Computed values

| compound | system | functional | remark | distance from surface Ru to the bonded In atom of the adsorbate [Å] |
|---|---|---|---|---|
| pristine RuAl(110) | surface Ru atom (bonded to H, 6 Al and 4 Ru, and to C and In of the adsorbate; 0.2 Å above the adsorbate-free surface's top heavy atom; one of 2 alike) beside intact adsorbed InMe3, surface coverage 1.00 nm⁻² | r2SCAN+rVV10 | at best metastable, as a reacted form is lower | 3.00 |